Relaxed structures from a DFT study of one added water molecule (whole or as two hydroxyls) in amorphous Ga-Zn oxide (Ga:Zn = 1:1)

They can include metastable forms and reference structures, such as a clean host or a free molecule. Learned potentials proposed many of the starting structures, and made any amorphous part.

A periodic cell (Ga36H2O91Zn36), relaxed in r2SCAN:
165
Lattice="12.6413 0 0 0 12.6413 0 0 0 12.6413" pbc="T T T"
O 11.188 1.375 0.056
Zn 3.106 6.405 0.312
O 5.485 9.812 0.263
O 7.713 11.604 0.292
Ga 10.535 3.002 0.379
O 3.993 3.264 0.527
O 11.59 4.512 0.702
Zn 12.228 0.003 0.849
Zn 8.885 7.742 0.771
Ga 3.757 9.903 0.756
O 9.054 5.729 0.854
O 6.697 4.288 0.991
O 2.973 8.212 0.967
H 3.183 3.351 1.076
Ga 11.653 9.199 1.05
O 11.022 11.011 1.165
Zn 2.404 1.056 1.409
Ga 5.584 2.904 1.538
Zn 7.246 0.331 1.568
Zn 6.875 10.216 1.575
O 9.216 2.907 1.656
O 10.891 7.622 1.662
O 1.215 12.231 1.665
O 4.579 6.216 1.757
Ga 8.256 4.491 2.044
Ga 11.031 5.845 1.963
Zn 6.484 7.242 2.148
O 1.819 2.825 2.205
H 4.561 5.335 2.172
O 7.937 8.716 2.175
O 0.526 9.228 2.233
O 3.37 10.59 2.483
O 6.765 1.894 2.589
O 0.147 5.811 2.717
Ga 1.46 10.743 2.653
O 3.822 0.964 2.828
Zn 3.78 7.87 2.835
O 6.142 11.556 2.785
O 8.795 12.377 2.765
Zn 9.789 1.579 2.878
Ga 10.469 11.624 2.878
O 11.444 0.547 3.044
Ga 0.799 4.134 3.09
O 4.644 3.609 3.18
O 9.863 5.023 3.21
O 7.13 5.462 3.336
Ga 4.459 11.941 3.34
Zn 0.648 7.604 3.357
O 5.532 8.303 3.503
Ga 3.042 2.557 3.664
Zn 9.098 9.027 3.681
O 10.702 10.072 3.721
O 12.029 3.252 3.949
O 2.471 7.339 4.095
O 2.207 4.23 4.341
Ga 5.74 4.59 4.334
Zn 7.648 11.614 4.266
Zn 12.549 1.404 4.432
Ga 7.134 1.87 4.371
O 1.01 11.13 4.441
O 9.687 7.454 4.523
O 8.999 2.008 4.585
Ga 10.752 4.324 4.684
Zn 8.491 5.976 4.687
O 1.908 1.441 4.819
Ga 2.938 5.788 4.936
Zn 12.07 10.112 5.034
Ga 6.416 8.533 5.092
O 7.767 9.805 5.069
O 6.549 0.344 5.171
O 0.024 8.224 5.185
O 3.917 11.69 5.176
O 6.599 3.33 5.322
Ga 2.125 12.303 5.326
O 4.721 5.696 5.38
O 9.319 11.819 5.487
O 11.648 5.697 5.583
Ga 11.002 7.505 5.72
Ga 9.67 0.9 5.918
O 7.276 7.009 5.864
O 9.334 4.437 5.955
O 11.489 1.12 6.076
Zn 5.327 0.037 6.504
Zn 1.53 8.132 6.486
Zn 4.113 10.066 6.549
O 2.114 6.138 6.595
O 5.304 8.614 6.566
O 10.791 9.499 6.613
Ga 9.053 10.48 6.719
Zn 7.847 3.245 6.851
Zn 0.288 5.683 6.985
Zn 5.521 6.643 7.043
O 2.326 9.746 7.091
O 1.635 12.533 7.074
O 8.698 1.579 7.327
O 3.389 3.436 7.357
O 10.022 6.929 7.35
Ga 8.257 7.465 7.435
Zn 2.479 1.711 7.495
Ga 10.223 5.085 7.49
Zn 12.089 1.3 7.808
O 8.086 9.237 7.808
O 4.359 0.975 7.885
Ga 2.989 5.079 7.922
O 5.251 11.085 7.907
O 11.873 4.368 7.956
O 0.176 7.565 7.964
O 6.527 3.652 8.21
Ga 11.69 9.04 8.193
Ga 1.626 11.053 8.193
O 9.117 11.567 8.285
Zn 4.879 2.826 8.537
O 4.258 6.233 8.483
O 7.073 6.547 8.468
O 0.956 2.06 8.633
Zn 6.31 9.569 8.67
O 9.16 4.336 8.786
O 0.042 10.477 8.84
Ga 8.998 0.655 8.898
Ga 4.409 12.205 9.119
Ga 0.475 3.686 9.214
Ga 7.393 4.911 9.171
O 1.688 5.064 9.249
O 10.724 1.439 9.276
O 2.67 11.74 9.577
Zn 0.906 6.899 9.683
O 10.636 8.94 9.66
Zn 9.146 10.244 9.751
Zn 10.38 3.296 9.892
Ga 4.084 7.164 10.066
O 5.325 8.494 10.06
O 7.933 0.986 10.343
O 4.207 2.804 10.377
O 2.406 7.799 10.439
O 7.321 10.111 10.505
O 9.467 6.575 10.729
Zn 11.988 10.585 10.741
O 5.213 12.58 10.681
O 12.17 3.673 10.765
Zn 11.283 0.594 10.932
O 10.257 11.539 10.874
O 7.201 4.629 10.985
O 12.26 6.601 11.111
Ga 10.779 7.798 11.128
Zn 7.038 12.031 11.142
Zn 3.323 4.161 11.364
O 4.353 5.918 11.443
Ga 2.106 12.059 11.372
O 0.297 12.223 11.415
Zn 7.519 2.547 11.459
Ga 4.588 1.466 11.592
O 9.402 3.436 11.599
Ga 6.357 8.856 11.55
Ga 8.853 5.252 11.708
Ga 0.083 5.021 11.942
Zn 1.675 8.774 11.921
O 12.446 9.121 11.983
O 2.601 10.481 12.138
O 2.98 0.794 12.22
O 1.865 5.031 12.347
O 9.863 8.973 12.326
Zn 6.032 5.617 12.352
Zn 9.474 10.944 12.533
O 6.12 1.737 12.639
O 6.871 7.404 12.629

A periodic cell (Ga36H2O91Zn36), relaxed in HSE06:
165
Lattice="12.6413 0 0 0 12.6413 0 0 0 12.6413" pbc="T T T"
O 11.209 1.398 0.056
Zn 3.11 6.403 0.298
O 5.487 9.798 0.272
O 7.718 11.597 0.302
Ga 10.536 3.013 0.379
O 3.988 3.265 0.546
O 11.586 4.524 0.687
Zn 12.221 0.003 0.85
Zn 8.92 7.745 0.785
Ga 3.762 9.906 0.763
O 9.05 5.731 0.851
O 6.706 4.283 0.981
O 2.982 8.215 0.955
Ga 11.678 9.198 1.041
H 3.188 3.349 1.103
O 11.026 11.002 1.177
Zn 2.406 1.053 1.413
Ga 5.592 2.906 1.534
Zn 7.235 0.31 1.59
O 10.92 7.616 1.641
Zn 6.873 10.208 1.587
O 9.231 2.917 1.664
O 4.57 6.193 1.742
O 1.209 12.235 1.665
Ga 8.262 4.493 2.037
Ga 11.051 5.844 1.961
Zn 6.497 7.243 2.115
O 1.827 2.834 2.204
H 4.55 5.314 2.15
O 7.958 8.718 2.168
O 0.529 9.236 2.246
O 3.366 10.604 2.476
O 6.765 1.893 2.587
O 0.153 5.799 2.726
Ga 1.461 10.754 2.654
O 3.818 0.959 2.836
Zn 3.785 7.835 2.819
O 6.13 11.553 2.786
O 8.791 12.366 2.778
Zn 9.764 1.574 2.887
Ga 10.467 11.627 2.877
O 11.429 0.55 3.044
Ga 0.809 4.129 3.104
O 4.651 3.599 3.179
O 9.883 5.03 3.2
O 7.142 5.441 3.332
Ga 4.455 11.941 3.345
Zn 0.654 7.601 3.364
O 5.539 8.29 3.458
Ga 3.043 2.551 3.66
Zn 9.096 9.03 3.699
O 10.691 10.095 3.744
O 12.04 3.265 3.97
O 2.476 7.313 4.075
O 2.22 4.22 4.343
Ga 5.745 4.583 4.325
Zn 7.635 11.613 4.285
Zn 12.532 1.408 4.441
Ga 7.115 1.864 4.371
O 1.02 11.137 4.44
O 9.705 7.451 4.516
O 8.974 1.984 4.593
Ga 10.77 4.356 4.679
Zn 8.498 5.979 4.677
O 1.901 1.434 4.805
Ga 2.941 5.778 4.936
O 7.745 9.793 5.041
Zn 12.08 10.109 5.023
Ga 6.404 8.524 5.054
O 6.524 0.346 5.167
O 0.025 8.228 5.195
O 3.912 11.69 5.176
O 6.596 3.326 5.318
Ga 2.127 12.31 5.326
O 4.721 5.68 5.369
O 9.282 11.812 5.522
O 11.651 5.712 5.602
Ga 11.001 7.513 5.727
O 7.276 7.017 5.838
Ga 9.655 0.893 5.923
O 9.345 4.436 5.937
O 11.471 1.098 6.08
Zn 5.31 0.024 6.506
Zn 1.526 8.128 6.501
O 5.265 8.593 6.492
O 2.113 6.135 6.586
O 10.79 9.5 6.626
Zn 4.106 10.056 6.558
Zn 7.844 3.237 6.848
Ga 9.064 10.482 6.75
Zn 0.283 5.694 7.012
Zn 5.508 6.655 7.024
O 2.321 9.743 7.106
O 1.653 12.529 7.075
O 8.695 1.572 7.335
O 10.003 6.931 7.336
O 3.388 3.438 7.386
Ga 8.241 7.473 7.408
Zn 2.48 1.711 7.523
Ga 10.215 5.092 7.472
Zn 12.058 1.314 7.813
O 8.068 9.239 7.788
O 4.363 0.969 7.896
O 11.851 4.361 7.948
Ga 2.986 5.087 7.915
O 5.242 11.071 7.919
O 0.171 7.574 7.972
O 6.537 3.646 8.22
Ga 11.693 9.049 8.198
Ga 1.627 11.056 8.196
O 9.116 11.565 8.312
O 7.068 6.541 8.436
Zn 4.885 2.826 8.546
O 4.248 6.242 8.476
O 0.935 2.072 8.62
Zn 6.334 9.599 8.716
O 9.157 4.349 8.77
O 0.044 10.483 8.839
Ga 8.992 0.656 8.905
Ga 4.405 12.2 9.122
Ga 0.46 3.695 9.2
Ga 7.397 4.92 9.159
O 1.653 5.082 9.203
O 10.709 1.445 9.287
O 2.668 11.742 9.58
Zn 0.913 6.911 9.694
O 10.639 8.938 9.659
Zn 9.163 10.253 9.78
Zn 10.369 3.314 9.887
Ga 4.092 7.163 10.061
O 5.341 8.482 10.07
O 7.929 0.983 10.346
O 4.21 2.794 10.387
O 2.421 7.803 10.437
O 7.329 10.105 10.522
O 9.469 6.565 10.729
Zn 11.997 10.591 10.747
O 5.211 12.57 10.68
O 12.164 3.693 10.751
Zn 11.287 0.601 10.94
O 10.267 11.542 10.896
O 7.209 4.639 10.972
O 12.259 6.615 11.114
Ga 10.77 7.789 11.115
Zn 7.037 12.035 11.16
Zn 3.337 4.146 11.392
O 4.355 5.912 11.431
Ga 2.11 12.065 11.376
O 0.305 12.232 11.412
Zn 7.516 2.551 11.456
Ga 4.591 1.453 11.589
O 9.4 3.442 11.602
Ga 6.357 8.85 11.563
Ga 8.849 5.253 11.712
Ga 0.078 5.029 11.931
Zn 1.7 8.794 11.915
O 12.473 9.14 11.988
O 2.627 10.496 12.137
O 2.984 0.797 12.219
O 1.857 5.04 12.323
Zn 6.037 5.614 12.338
O 9.882 8.966 12.316
Zn 9.481 10.936 12.548
O 6.112 1.74 12.634
O 6.872 7.399 12.632

A periodic cell (Ga36O90Zn36), relaxed in r2SCAN:
162
Lattice="12.6413 0 0 0 12.6413 0 0 0 12.6413" pbc="T T T"
Zn 2.835 6.642 0.044
O 11.27 1.447 0.071
O 6.795 7.489 0.11
O 5.502 9.986 0.248
O 7.78 11.706 0.264
Ga 10.557 3.055 0.379
O 4.023 2.831 0.549
O 11.57 4.6 0.66
O 9.03 5.808 0.819
Zn 8.925 7.836 0.764
Ga 3.786 9.785 0.759
Zn 12.334 0.137 0.936
O 6.602 4.4 1.072
O 11.072 11.061 1.147
O 3.425 8.013 1.197
Ga 11.769 9.302 1.168
Zn 2.584 1.313 1.316
Zn 7.341 0.528 1.455
O 10.902 7.709 1.528
Zn 6.927 10.414 1.54
Ga 5.537 2.96 1.59
O 9.206 2.984 1.631
O 1.372 12.327 1.618
Ga 11.053 5.93 1.939
Ga 8.236 4.581 2.026
O 8.033 8.924 2.15
Zn 6.655 7.465 2.165
O 0.682 9.265 2.213
O 1.648 2.699 2.439
O 6.767 1.969 2.615
O 3.43 10.478 2.555
Ga 1.53 10.86 2.636
O 0.169 5.896 2.691
O 8.822 12.47 2.737
Ga 10.488 11.708 2.849
Zn 9.824 1.673 2.872
O 6.163 11.589 2.873
O 11.496 0.624 2.986
O 3.76 0.947 2.958
Ga 0.806 4.208 3.118
Zn 3.789 8.338 3.13
O 9.879 5.107 3.177
O 4.641 3.617 3.257
O 7.144 5.601 3.32
Zn 0.715 7.642 3.4
Ga 4.478 11.967 3.396
O 5.63 8.273 3.568
Ga 3.051 2.6 3.727
Zn 9.146 9.151 3.704
O 10.798 10.136 3.652
O 12.022 3.339 3.979
O 2.516 7.482 4.226
O 2.223 4.346 4.342
Ga 5.758 4.671 4.305
Zn 7.669 11.72 4.269
Zn 12.605 1.503 4.394
Ga 7.164 1.957 4.387
O 1.033 11.243 4.411
O 9.712 7.533 4.479
O 9.043 2.066 4.579
Ga 10.755 4.425 4.682
Zn 8.508 6.05 4.699
Ga 3.001 5.86 4.962
Zn 12.102 10.214 5.043
O 2.033 1.558 5.11
O 7.82 9.883 5.101
O 6.598 0.442 5.232
O 0.046 8.321 5.164
Ga 6.503 8.583 5.167
O 3.919 11.707 5.236
O 6.699 3.464 5.302
O 4.782 5.794 5.38
Ga 2.132 12.334 5.414
O 11.704 5.804 5.515
O 9.372 11.867 5.455
Ga 11.021 7.579 5.692
Ga 9.751 0.952 5.891
O 7.342 7.065 5.92
O 11.573 1.113 6.021
O 9.362 4.529 5.953
Zn 1.589 8.173 6.422
Zn 5.343 0.121 6.533
O 2.158 6.194 6.608
O 5.346 8.665 6.596
O 10.826 9.549 6.595
Zn 4.168 10.129 6.609
Ga 9.076 10.527 6.705
Zn 7.874 3.26 6.878
Zn 0.318 5.738 6.94
Zn 5.563 6.688 7.073
O 2.382 9.753 7.114
O 1.457 12.478 7.119
Zn 2.507 1.921 7.184
O 8.813 1.63 7.318
O 3.532 3.576 7.309
O 10.062 6.987 7.346
Ga 10.234 5.141 7.511
Ga 8.297 7.51 7.511
Zn 12.303 1.144 7.739
O 4.269 1.031 7.847
O 8.098 9.286 7.833
O 11.892 4.449 7.92
Ga 3.03 5.153 7.945
O 0.23 7.605 7.947
O 5.274 11.171 7.945
Ga 11.709 9.047 8.18
Ga 1.668 11.03 8.236
O 6.547 3.615 8.254
O 9.202 11.58 8.264
O 1.076 2.166 8.466
O 4.287 6.314 8.525
O 7.106 6.549 8.5
Zn 4.844 2.858 8.627
Zn 6.321 9.66 8.72
O 9.181 4.331 8.772
Ga 9.137 0.668 8.868
O 0.123 10.394 8.92
Ga 0.505 3.713 9.14
Ga 4.4 12.316 9.141
O 10.886 1.423 9.227
Ga 7.412 4.896 9.178
O 1.687 5.118 9.207
Zn 0.916 6.892 9.642
O 10.632 8.974 9.62
O 2.731 11.651 9.633
Zn 10.434 3.266 9.832
Zn 9.135 10.264 9.762
O 5.349 8.511 10.135
Ga 4.179 7.127 10.155
O 8.069 1.032 10.289
O 4.249 2.882 10.463
O 7.295 10.197 10.491
O 5.301 0.106 10.626
O 12.214 3.707 10.707
O 9.593 6.548 10.658
O 2.441 7.635 10.669
Zn 11.928 10.677 10.703
O 10.244 11.634 10.851
Zn 11.348 0.651 10.956
O 7.263 4.682 11.009
O 12.325 6.698 11.13
Ga 10.774 7.879 11.13
Zn 7.085 12.148 11.115
Zn 7.621 2.554 11.415
Ga 2.141 11.993 11.426
O 0.337 12.218 11.423
O 9.475 3.463 11.557
O 4.371 5.912 11.577
Zn 1.454 8.908 11.635
Ga 6.383 8.962 11.603
Ga 4.665 1.556 11.717
Zn 3.384 4.061 11.714
Ga 8.945 5.279 11.675
Ga 0.076 5.059 11.89
O 12.284 9.186 11.989
O 9.605 9.024 12.109
O 3.103 0.64 12.213
O 2.534 10.351 12.222
Zn 6.109 5.662 12.336
O 1.833 5.048 12.4
Zn 9.514 10.967 12.515
O 6.356 1.726 12.636

A periodic cell (Ga36H2O91Zn36), relaxed in r2SCAN:
165
Lattice="12.6413 0 0 0 12.6413 0 0 0 12.6413" pbc="T T T"
O 11.301 1.436 0.039
O 7.971 12.032 0.114
Ga 10.474 2.989 0.324
O 5.628 9.812 0.327
O 3.905 2.635 0.519
Zn 2.848 6.161 0.527
Zn 8.909 7.833 0.488
O 11.479 4.522 0.642
Ga 4.222 10.963 0.843
O 8.922 5.635 0.969
Ga 11.572 9.329 1.041
O 6.423 4.412 1.099
Zn 12.233 0.299 1.216
Zn 7.719 0.958 1.24
Zn 2.636 1.256 1.347
O 2.278 7.767 1.344
O 11.068 11.201 1.288
Ga 5.432 2.908 1.533
O 10.854 7.629 1.498
Zn 7.237 10.859 1.53
O 1.349 12.393 1.468
O 9.11 2.755 1.602
Zn 6.292 8.28 1.596
O 8.063 9.084 1.804
Ga 10.886 5.852 1.918
O 5.524 11.736 2.045
Ga 8.058 4.381 2.061
O 3.871 5.682 2.25
O 0.32 9.473 2.399
O 6.694 1.971 2.536
O 1.477 2.599 2.479
Ga 1.511 10.931 2.514
H 4.097 4.756 2.599
H 4.575 6.304 2.555
O 3.316 10.467 2.567
O 0.014 5.776 2.716
O 8.44 12.152 2.732
Zn 3.428 8.472 2.81
Ga 10.231 11.752 2.888
Zn 0.811 7.559 3.015
O 11.319 0.629 3.073
O 3.573 0.933 3.105
Zn 10.162 2.198 3.14
Ga 0.664 4.121 3.127
O 5.277 7.826 3.112
O 9.868 4.911 3.213
O 4.512 3.472 3.279
Zn 8.958 8.976 3.519
Ga 4.597 12.152 3.563
O 7.208 4.832 3.656
Ga 2.854 2.538 3.809
O 10.399 10.262 3.877
O 11.839 3.193 4.037
Ga 7.072 1.692 4.273
O 2.09 4.298 4.349
O 2.436 7.518 4.25
O 0.942 11.417 4.27
O 9.617 7.462 4.439
O 7.255 9.598 4.419
Zn 12.193 10.019 4.409
Zn 7.62 11.424 4.385
Zn 12.582 1.337 4.513
Ga 5.674 4.266 4.537
O 8.903 1.766 4.551
Zn 8.442 5.943 4.613
O 6.16 0.097 4.73
Ga 10.742 4.48 4.783
Ga 6.108 8.247 4.754
Ga 2.942 5.849 4.876
O 12.594 8.264 5.037
O 1.905 1.514 5.21
O 3.831 11.645 5.272
O 4.7 5.56 5.386
O 6.382 2.859 5.515
Ga 2.06 12.249 5.455
O 11.62 5.82 5.626
O 7.147 6.96 5.696
Ga 10.939 7.645 5.668
O 8.93 11.762 5.754
Ga 9.663 0.797 5.939
O 9.303 4.377 6.022
O 11.476 0.859 6.058
Zn 1.585 8.162 6.17
O 4.946 8.381 6.152
Zn 5.262 0.015 6.422
O 2.149 6.141 6.569
Zn 4.14 10.001 6.576
O 10.787 9.437 6.703
Zn 7.811 3.121 6.873
Zn 0.297 5.8 7.017
Zn 5.401 6.655 7.035
O 2.314 9.726 7.025
Ga 9.252 10.471 6.991
Zn 2.524 1.894 7.217
O 9.893 6.975 7.248
Ga 8.135 7.506 7.206
O 1.453 12.423 7.187
O 8.811 1.544 7.373
O 3.553 3.537 7.379
Ga 10.191 5.168 7.499
O 7.912 9.285 7.517
Zn 12.358 1.018 7.726
O 4.336 0.977 7.792
O 5.319 11.067 7.833
O 11.839 4.447 7.93
Ga 3.002 5.143 7.932
O 0.249 7.581 7.952
Ga 11.756 9.002 8.237
O 7.039 6.564 8.332
Ga 1.692 10.93 8.264
O 1.051 2.169 8.418
O 6.629 3.547 8.364
O 9.324 11.495 8.507
Zn 4.883 2.808 8.621
O 4.272 6.253 8.602
Zn 6.435 9.69 8.739
Ga 9.277 0.64 8.926
O 9.226 4.547 8.932
O 0.123 10.381 8.953
Ga 4.475 12.232 9.047
Ga 0.473 3.71 9.106
Ga 7.403 4.987 9.139
O 10.968 1.442 9.226
O 1.66 5.107 9.204
O 2.87 11.519 9.61
Zn 0.99 6.963 9.692
O 10.651 8.816 9.665
Zn 10.432 3.28 9.798
O 5.338 8.527 10.025
Zn 9.401 10.254 10.06
Ga 4.073 7.17 10.206
O 8.15 1.081 10.261
O 5.418 0.061 10.502
O 4.19 2.682 10.455
O 7.432 10.176 10.476
O 2.422 7.843 10.579
O 12.204 3.599 10.691
Zn 12.271 10.658 10.847
Zn 11.683 0.716 10.912
O 10.59 11.67 10.884
O 7.236 4.77 10.982
Zn 7.205 12.165 10.98
O 12.303 6.547 11.079
Zn 7.557 2.664 11.182
O 0.655 12.309 11.243
O 9.467 6.888 11.301
Ga 11.019 7.918 11.252
Ga 2.36 11.804 11.448
O 9.43 3.495 11.527
Ga 6.356 8.979 11.478
Zn 3.321 3.955 11.572
O 4.243 5.909 11.649
Ga 4.76 1.418 11.713
Ga 8.895 5.285 11.767
Ga 0.047 4.938 11.893
O 12.568 9.126 12.057
Zn 6.024 5.673 12.336
Zn 1.844 8.656 12.278
O 10.032 9.279 12.323
O 1.784 4.757 12.398
O 2.823 10.315 12.402
O 3.644 0.076 12.518
O 6.396 1.877 12.528
O 6.836 7.478 12.499
Zn 9.702 11.273 12.524

A periodic cell (Ga36H2O91Zn36), relaxed in HSE06:
165
Lattice="12.6413 0 0 0 12.6413 0 0 0 12.6413" pbc="T T T"
O 11.316 1.453 0.05
O 7.971 12.024 0.122
Ga 10.473 2.996 0.324
O 5.624 9.81 0.331
O 3.918 2.626 0.522
Zn 2.858 6.157 0.505
Zn 8.917 7.832 0.49
O 11.479 4.525 0.634
Ga 4.214 10.954 0.849
O 8.927 5.631 0.964
Ga 11.574 9.33 1.036
O 6.438 4.398 1.085
Zn 12.223 0.306 1.242
Zn 7.7 0.947 1.243
Zn 2.638 1.247 1.349
O 2.273 7.753 1.333
O 11.064 11.199 1.302
Ga 5.436 2.912 1.535
O 10.87 7.623 1.487
Zn 7.234 10.854 1.536
O 1.342 12.39 1.468
O 9.12 2.766 1.608
Zn 6.301 8.285 1.597
O 8.069 9.079 1.808
Ga 10.89 5.85 1.91
Ga 8.063 4.385 2.054
O 5.511 11.719 2.058
O 3.91 5.687 2.211
O 0.319 9.471 2.395
O 6.686 1.965 2.539
O 1.481 2.607 2.476
H 4.585 6.32 2.546
O 3.3 10.446 2.545
Ga 1.51 10.929 2.51
H 4.115 4.774 2.58
O 0.01 5.762 2.715
O 8.439 12.145 2.739
Zn 3.426 8.463 2.806
Ga 10.226 11.752 2.894
Zn 0.827 7.544 2.973
O 11.307 0.63 3.084
O 3.578 0.943 3.107
Ga 0.665 4.117 3.131
O 5.278 7.822 3.108
Zn 10.153 2.199 3.153
O 9.876 4.922 3.21
O 4.514 3.481 3.274
Zn 8.957 8.984 3.532
O 7.208 4.839 3.641
Ga 4.616 12.181 3.571
Ga 2.853 2.545 3.798
O 10.398 10.273 3.888
O 11.837 3.202 4.041
O 2.425 7.501 4.236
Ga 7.071 1.7 4.273
O 2.097 4.3 4.337
O 0.954 11.409 4.265
O 9.614 7.465 4.447
O 7.239 9.607 4.4
Zn 12.199 10.008 4.39
Zn 7.625 11.43 4.402
Zn 12.569 1.35 4.533
Ga 5.677 4.274 4.524
O 8.896 1.75 4.558
Zn 8.441 5.939 4.619
O 6.163 0.108 4.738
Ga 6.108 8.251 4.745
Ga 10.751 4.5 4.776
Ga 2.936 5.847 4.881
O 12.584 8.272 5.064
O 1.907 1.513 5.201
O 3.834 11.652 5.261
O 4.693 5.554 5.38
Ga 2.064 12.252 5.444
O 6.394 2.877 5.502
O 11.613 5.826 5.646
O 7.147 6.972 5.687
Ga 10.931 7.65 5.675
O 8.929 11.757 5.775
Ga 9.656 0.791 5.948
O 9.309 4.38 6.007
O 11.465 0.863 6.067
O 4.949 8.387 6.14
Zn 1.576 8.162 6.172
Zn 5.259 12.639 6.431
O 2.14 6.138 6.564
Zn 4.137 9.997 6.58
O 10.771 9.427 6.725
Zn 7.807 3.112 6.882
Zn 0.286 5.811 7.042
Zn 5.394 6.661 7.025
O 2.317 9.722 7.03
Ga 9.249 10.467 7.009
Zn 2.523 1.898 7.215
O 9.877 6.97 7.245
Ga 8.127 7.507 7.202
O 1.457 12.417 7.173
O 8.808 1.535 7.38
O 3.546 3.542 7.396
Ga 10.185 5.167 7.486
O 7.907 9.282 7.522
Zn 12.349 1.012 7.736
O 4.335 0.974 7.793
O 5.311 11.067 7.84
O 11.823 4.442 7.933
Ga 2.996 5.15 7.927
O 0.246 7.585 7.969
Ga 11.756 9.003 8.242
O 7.033 6.553 8.315
Ga 1.692 10.933 8.256
O 1.041 2.175 8.402
O 6.628 3.547 8.37
O 9.318 11.493 8.518
Zn 4.88 2.807 8.627
O 4.257 6.266 8.594
Zn 6.438 9.696 8.752
Ga 9.276 0.636 8.934
O 9.22 4.541 8.914
O 0.125 10.385 8.94
Ga 4.471 12.237 9.049
Ga 0.467 3.71 9.095
Ga 7.405 4.987 9.133
O 10.961 1.436 9.236
O 1.64 5.112 9.174
O 2.868 11.523 9.601
Zn 0.993 6.963 9.706
O 10.667 8.821 9.68
Zn 10.435 3.288 9.792
O 5.343 8.519 10.036
Zn 9.403 10.248 10.068
Ga 4.078 7.166 10.204
O 8.144 1.078 10.257
O 5.41 0.051 10.506
O 4.191 2.667 10.462
O 7.429 10.173 10.487
O 2.432 7.827 10.595
O 12.207 3.608 10.68
Zn 12.268 10.661 10.835
Zn 11.684 0.712 10.929
O 10.584 11.67 10.894
O 7.251 4.777 10.974
Zn 7.201 12.168 10.989
O 12.31 6.552 11.096
Zn 7.562 2.663 11.185
O 0.664 12.304 11.224
O 9.481 6.884 11.306
Ga 11.026 7.917 11.261
Ga 2.365 11.805 11.44
O 9.435 3.5 11.527
Ga 6.351 8.98 11.485
Zn 3.33 3.94 11.584
O 4.256 5.898 11.637
Ga 4.762 1.409 11.717
Ga 8.901 5.287 11.766
Ga 0.049 4.936 11.89
O 12.566 9.134 12.057
Zn 6.036 5.673 12.328
Zn 1.843 8.669 12.277
O 10.039 9.278 12.329
O 1.784 4.754 12.384
O 2.832 10.319 12.386
O 3.641 0.073 12.516
O 6.398 1.869 12.524
O 6.837 7.481 12.499
Zn 9.707 11.27 12.535
